First-principles data

With BEEF-vdW on rev-vdW-DF2 geometries, we obtain for an ordered monolayer of the sulfonic acid C4H10O3S (R-SO3H → RSO3* + ½ H2, R = butyl) on bare Cu(111) surface (grafting density 3.64 molecules/nm², 1 per simulation cell) (remark: this kind of calculation missed its lab check; such changes were mostly too negative) a work function change upon coating of 0.15 eV.